Crystal, Case, Method, Remark, Result
a-SiO2 with a surface Si-CH3 concentration of 4.1 × 10¹⁴ cm⁻², "etch step (*O)3Si(CH3) + HF(g) + NH3(g) → (*O)2SiF(CH3) + *OH + NH3(g) (HF breaking the Si-O back bond, with NH3 as the proton's relay), reaction site: Si, initial bonds to O: 1.61, 1.64 and 1.66 Å, to C: 1.84 Å, bond broken: 1.66 Å, cell area: 1.45 nm²", HSE06-D3(BJ)//r2SCAN+rVV10, one patch of a glass that a learned potential made; one site of one small amorphous model, computed energy gap Eg of the thin slab with its surface states prior to the reaction 6.96 eV; pre-reaction highest occupied energy level of the slab with respect to vacuum -7.94 eV; E_LUMO − E_vac of the slab before reaction -0.98 eV
amorphous Si3N4 with NH2 and NH surface densities of 4.3 and 4.3 nm⁻², "etch step (*N)3Si(NH2) + HF(g) → (*N)3SiF + NH3(g) (HF replacing NH2), initial d(Si-N) = 1.72, 1.75, 1.77, 1.77 Å at the reacting Si, 1.72 Å bond broken, cell area 1.16 nm²", HSE06-D3(BJ)//r2SCAN+rVV10, "one patch of a glass that a learned potential made; one site of one small amorphous model; the surface is metastable, as it has a lower form", computed energy gap Eg of the thin slab with its surface states prior to the reaction 4.34 eV; pre-reaction highest occupied energy level of the slab with respect to vacuum -5.17 eV; E_LUMO − E_vac of the slab before reaction -0.83 eV
(100)-oriented Si0.5Ge0.5 with a 2×1 surface whose dimer atoms each carry one H, "etch step (*Si)SiH3 + *Ge-H → *Si + *Ge + SiH4(g) (SiH4 leaving, with a neighbour's H; once the site has reacted with 2 H2), Si center with initial d(Si–H) = 1.48, 1.48, 1.49 Å and d(Si–Si) = 2.35 Å, breaking the 2.35 Å bond, cell area 1.22 nm²", HSE06-D3(BJ)//r2SCAN+rVV10, "its k-points omit Γ, so the gap may be too wide; one random arrangement of the alloy", "computed energy gap Eg of the thin slab with its surface states prior to the reaction 2.20 eV; pre-reaction highest occupied energy level of the slab with respect to vacuum -5.31 eV; E_LUMO − E_vac of the slab before reaction -3.11 eV; computed electronic band gap of the thin slab in the transition structure, with surface states included 0.92 eV"
(10-10) face of AlN with no preadsorbed species, "etch step SF4(g) → 2 F (each on 1 Al) + SF2 (on 1 N) (SF4 breaking its S-F bond), lateral cell size: 0.93 nm²", HSE06-D3(BJ)//r2SCAN+rVV10, -, "computed energy gap Eg of the thin slab with its surface states prior to the reaction 3.89 eV; pre-reaction highest occupied energy level of the slab with respect to vacuum -6.34 eV; E_LUMO − E_vac of the slab before reaction -2.45 eV; computed electronic band gap of the product-adsorbed thin slab, with surface states included 3.98 eV"
"Si(100)-(2×1), with one H on each dimer atom", "etch step (*O)(*Si)(*SiH)SiH + F2(g) → (*O)(*SiH)SiHF + *SiF (F2 breaking the Si-Si back bond; O inserted in one of its back bonds), 1.18 nm² cell", HSE06-D3(BJ)//r2SCAN+rVV10, "its k-points omit Γ, so the gap may be too wide", "computed energy gap Eg of the thin slab with its surface states prior to the reaction 2.29 eV; pre-reaction highest occupied energy level of the slab with respect to vacuum -5.59 eV; E_LUMO − E_vac of the slab before reaction -3.31 eV; computed band gap Eg of the thin slab after reaction (surface states included, any gas-phase product removed) 2.29 eV; slab HOMO energy vs. vacuum after reaction, with any gas-phase product removed -5.73 eV; E_LUMO − E_vac of the slab (after the step, any gaseous product desorbed) -3.44 eV"
"hydroxylated monoclinic ZrO2(-111), with 4.5 bridging OH per nm²", "reaction O-H* + WF6 → O-WF5* + HF (first ligand exchange), computational cell spanning 1.33 nm^2", r2SCAN+rVV10, -, computed initial band gap Eg of the thin slab with its surface states 4.43 eV
"amorphous Si2N2O with 1.7 NH2, 3.4 OH and 3.4 NH per nm²", "etch step (*N)(*O)2Si(NH2) + HF(g) + H2O(g) → (*N)(*O)2SiF + H2O(g) + NH3(g) (HF replacing NH2, with H2O as the proton's relay), at the Si that starts bonded to O at 1.63, O at 1.64, N at 1.71 and N at 1.72 Å, whose 1.71 Å bond breaks, 1.18 nm² cell", HSE06-D3(BJ)//r2SCAN+rVV10, "its edge-sharing tetrahedra may be unusually reactive; one patch of a glass that a learned potential made; one site of one small amorphous model; the surface is metastable, as it has a lower form", "computed band gap Eg of the thin slab after reaction (surface states included, any gas-phase product removed) 5.27 eV; slab HOMO energy vs. vacuum after reaction, with any gas-phase product removed -6.69 eV; E_LUMO − E_vac of the slab (after the step, any gaseous product desorbed) -1.43 eV"
(2×1)-reconstructed Ge(100) surface with each dimer atom capped by a single H, "etch step (*Ge)GeF3 + HF(g) + HF(g) → *GeH + GeF4(g) + HF(g) (HF breaking the last Ge-Ge back bond, with a second HF as the proton's relay; once the site has reacted with 2 HF), lateral cell size: 1.28 nm²", HSE06-D3(BJ)//r2SCAN+rVV10, "its k-points omit Γ, so the gap may be too wide; other bonds change too; the saddle covers only part of the step", "computed electronic band gap of the thin slab in the transition structure, with surface states included 1.80 eV"
"fluorinated anatase TiO2(101), with 5.2 terminal F and 5.2 bridging F per nm²", "etch step *TiF2 + HCl(g) → *TiF2-Cl + H (on 1 F) (HCl splitting its H-Cl bond), lateral cell size: 1.16 nm²", HSE06-D3(BJ)//r2SCAN+rVV10, -, "computed energy gap Eg of the thin slab with its surface states prior to the reaction 4.07 eV; pre-reaction highest occupied energy level of the slab with respect to vacuum -10.55 eV; E_LUMO − E_vac of the slab before reaction -6.48 eV; computed electronic band gap of the thin slab in the transition structure, with surface states included 3.66 eV"
pristine amorphous InGaZnO4, "etch step COF2(g) → COF (on 1 Ga and 1 O) + F (on 2 Zn) (COF2 breaking its C-F bond), lateral cell size: 1.16 nm²", HSE06-D3(BJ)//r2SCAN+rVV10, one patch of a glass that a learned potential made; the saddle covers only a later part of the step, "computed electronic band gap of the thin slab in the transition structure, with surface states included 3.04 eV"